Computed values

Σ = 19 (331) grain boundary in Rh with S inserted into cavity 1; r2SCAN (our DFT code, on a learned potential's structure, mesh ang: 20); segregation energy normalised per defect: -1.42 eV; E_GB: -0.16 J m-2
Mo Σ11(332) grain boundary; LDA (SIESTA, unrelaxed, basis: double-ζ polarised, mesh ang: 28, transmission mesh ang: 130); specific resistance: 0.826 fΩ m²